First-principles data

## MoWSi$_4$(0 1 0) slab (#65), 11.7 Å thick film
DFT (PBEsol) results
vacuum work function: 4.49 eV